Calculations on a gallium antisite on the arsenic site (Ga_As) in cubic GaAs (net spin 3 μB at charge +1 and 2 μB at charge 0) with HISS (remark: the spin is unsure; this method missed its lab check) yield a (+1/0) donor level above the valence band of 0.24 eV and a (+1/0) donor level below the conduction band of 1.48 eV. Calculations on C on O's site in monoclinic ZrO2 (space group P21/c) (on the O site with 3 Zr neighbours at a mean 2.09 Å, net spin 1 μB at charge +5 and 0 μB at charge +4, in a metastable form at charge +5) with DD-r2SCAN (remark: it has rearranged away from the named sites; one charge is never the lowest (negative U)) yield a (+5/+4) transition level above the valence band of 1.74 eV and a (+5/+4) transition level below the conduction band of 4.27 eV. Calculations on an excess Mn atom in non-crystalline HfO₂ (mean over cells' lowest sites) with HSE06 on r2SCAN geometries (remark: not checked against measurements; a learned potential made the glass; an electronic state is unsure; charge or spin leaves the guest in some cells) yield a (+2/+1) double donor level above the valence band of 4.12 eV. With r2SCAN with HSE06 band edges, we obtain for Sn on Zn's site in Zn4SeS3 (space group P-43m) (an ordered alloy) (remark: a charge may not be stable; the host's gap may be too narrow) a (+2/+1) double donor level above the valence band of 1.33 eV, a (+2/+1) double donor level below the conduction band of 1.70 eV, a (+1/0) donor level above the valence band of 1.54 eV and a (+1/0) donor level below the conduction band of 1.49 eV. Calculations on Sb on Hf's site in HfSiO4 (space group I41/amd) (net spin 1 μB at charge 0 and 0 μB at charge -1) with r2SCAN (remark: one charge is never the lowest (negative U); this method missed its lab check) yield a (0/-1) acceptor level above the valence band of 2.46 eV and a (0/-1) acceptor level below the conduction band of 3.54 eV. With HSE06, we obtain for ruthenium substituting for magnesium (Ru_Mg) in MgZnO₂ (space group No. 26) (an ordered alloy) (remark: less sure for a partly filled d or f shell; the host's gap may be too narrow) a (+2/+1) double donor level above the valence band of 1.77 eV, a (+2/+1) double donor level below the conduction band of 2.10 eV, a (+1/0) donor level above the valence band of 2.74 eV and a (+1/0) donor level below the conduction band of 1.13 eV. Calculations on cadmium substituting for silicon (Cd_Si) in beta-Si₃N₄ with HSE06 (remark: the host's gap may be too narrow) yield a (0/-1) acceptor level above the valence band of 0.70 eV and a (0/-1) acceptor level below the conduction band of 5.07 eV. With HSE06, we obtain for Li on Ga's site next to S on N's site in wurtzite GaN (space group P63mc) (in its lowest form at each charge) (remark: not checked against measurements) a (+1/0) donor level above the valence band of 0.37 eV, a pressure coefficient of the (+1/0) transition level relative to the valence band maximum of -6 meV/GPa and a linear pressure coefficient of E_CBM − ε(+1/0) of 44 meV/GPa. Calculations on Co on Pd's site in free-standing monolayer PdS2 (pentagonal) with dielectric-dependent range-separated hybrid r2SCAN (remark: a charge is only barely stable; such values missed their lab check) yield a (+1/0) donor level above the valence band of 0.07 eV, a (+1/0) donor level below the conduction band of 2.69 eV, an ε(+1/0) vs. vacuum of -6.46 eV, a (0/-1) acceptor level above the valence band of 2.65 eV, a (0/-1) acceptor level below the conduction band of 0.10 eV and an ε(0/-1) vs. vacuum of -3.88 eV. Calculations on tantalum substituting for hafnium (Ta_Hf) in HfZrO₄ (space group No. 7) (net spin 1 μB at charge -2 and 0 μB at charge -3) with r2SCAN (remark: one charge is never the lowest (negative U); this method missed its lab check) yield a (-2/-3) triple acceptor level above the valence band of 4.26 eV and a (-2/-3) triple acceptor level below the conduction band of 0.21 eV. With r2SCAN with HSE06 band edges, we obtain for nitrogen substituting for oxygen (N_O) in cubic La₂O₃ (space group No. 206) (remark: r2SCAN misplaces the host's 4f levels; the host's gap may be too narrow; this method missed its lab check) a (+2/0) transition level above the valence band of 1.71 eV, a (+2/0) transition level below the conduction band of 3.21 eV, a (0/-1) acceptor level above the valence band of 2.20 eV and a (0/-1) acceptor level below the conduction band of 2.73 eV. Calculations on Si on Sn's site in free-standing monolayer SnS (puckered) with HSE06 (remark: the defect holds the carrier little better than the perfect sheet does; the same atoms are lower as another defect; one charge is never the lowest in HSE06 (negative U); such values missed their lab check) yield a (0/-1) acceptor level above the valence band of 2.37 eV, a (0/-1) acceptor level below the conduction band of -0.14 eV and an ε(0/-1) vs. vacuum of -2.84 eV. With HSE06, we obtain for carbon substituting for zinc (C_Zn) in MgZn₃Se₄ (space group No. 215) (an ordered alloy) (remark: a charge may not be stable; the host's gap may be too narrow) a (+1/0) donor level above the valence band of 1.69 eV, a (+1/0) donor level below the conduction band of 0.95 eV, a (0/-1) acceptor level above the valence band of 1.82 eV, a (0/-1) acceptor level below the conduction band of 0.82 eV, a (-1/-3) transition level above the valence band of 2.58 eV and a (-1/-3) transition level below the conduction band of 0.06 eV. With DD-RSH-CAM, we obtain for iridium substituting for indium (Ir_In) in InAl₃P₄ (space group No. 215) (an ordered alloy) (remark: spin-orbit coupling matters here, and is left out; less sure for a partly filled d or f shell; a charge may not be stable) a (-1/-2) double acceptor level above the valence band of 2.52 eV and a (-1/-2) double acceptor level below the conduction band of 0.03 eV. With DD-r2SCAN, we obtain for the carbon–vacancy complex (C_Si–v_Si) in 4H-SiC (on the hexagonal site of Si and the quasi-cubic site of Si, net spin 2 μB at charge 0 and 3 μB at charge -1, in a metastable form at charge 0) (remark: may be a broken-symmetry spin state; the spin is unsure) a (0/-1) acceptor level above the valence band of 1.51 eV and a (0/-1) acceptor level below the conduction band of 1.99 eV. With r2SCAN, we obtain for an excess Al atom in non-crystalline GeSe₂ (mean over cells' lowest sites) (remark: not checked against measurements; a learned potential made the glass; the guest binds to a flaw of the glass in some cells; a charge between them is left out, as it didn't stay on the guest; inside a band) a (+3/+1) transition level above the valence band of -0.47 eV. With r2SCAN, we obtain for B on Si's site next to N on O's site in Si2N2O (space group Cmc21) (in its lowest form at each charge) (remark: not checked against measurements) a (+1/0) donor level above the valence band of 0.03 eV, a pressure coefficient of the (+1/0) transition level relative to the valence band maximum of -20 meV/GPa and a linear pressure coefficient of E_CBM − ε(+1/0) of 86 meV/GPa. Calculations on the carbon–carbon complex (C_Si–C_Si) in c-Si (net spin 0 μB at charge 0 and 1 μB at charge -1) with HISS (remark: the spin is unsure; may be a broken-symmetry spin state; the pair isn't bound at some charges; this method missed its lab check) yield a (0/-1) acceptor level above the valence band of 0.81 eV and a (0/-1) acceptor level below the conduction band of 0.62 eV. With DD-r2SCAN, we obtain for osmium substituting for titanium (Os_Ti) in antiferrodistortive SrTiO₃ (net spin 2 μB at charge 0 and 1 μB at charge -1) (remark: depends on the cell's size; may include a distortion of the host itself) a (0/-1) acceptor level above the valence band of 3.11 eV and a (0/-1) acceptor level below the conduction band of 0.64 eV. Calculations on interstitial O in amorphous InGaZnO4 (at a site where it rests at charge 0 as a peroxide ion, with O bonded to Ga at 2.04 Å, Zn at 2.16 Å, In at 2.27 Å, and O bonded to Ga at 2.06 Å, Ga at 2.15 Å, In at 2.42 Å) with r2SCAN (remark: a learned potential made the glass; not checked against measurements, and a related check on crystals missed; one site in one model; includes a lasting rearrangement of the glass) yield a (0/-2) transition level above the valence band of 0.60 eV. Calculations on an extra Ag atom in amorphous sp²-bonded BN (mean over cells' lowest sites) with r2SCAN (remark: not checked against measurements; the glass is a bond-switching model; the guest binds to a flaw of the glass in some cells; charge or spin leaves the guest in some cells; a charge between them is left out, as it didn't stay on the guest) yield a (+1/-1) transition level above the valence band of 1.70 eV. Calculations on N on O's site in MgO (space group Fm-3m) (net spin 0 μB at charge +3 and 1 μB at charge +2) with HSE06 (remark: it has rearranged away from the named sites; one charge is never the lowest (negative U)) yield a (+3/+2) triple donor level above the valence band of 0.45 eV and a (+3/+2) triple donor level below the conduction band of 6.09 eV. Calculations on Co on As's site in monoclinic As2Se3 (space group P21/c) (on the 4e site with 3 Se neighbours at a mean 2.42 Å) with HSE06 (remark: less sure for a partly filled d or f shell; this method missed its lab check) yield a (0/-1) acceptor level above the valence band of 0.43 eV and a (0/-1) acceptor level below the conduction band of 1.60 eV. Calculations on C on O's site next to Ta on Hf's site in HfO2 (space group Pca21) (in its lowest form at each charge) with DD-r2SCAN (remark: its two charges lie on unlike sites or axes; not checked against measurements) yield a (+3/-1) transition level above the valence band of 3.21 eV, a pressure coefficient of the (+3/-1) transition level relative to the valence band maximum of -1 meV/GPa and a linear pressure coefficient of E_CBM − ε(+3/-1) of 12 meV/GPa.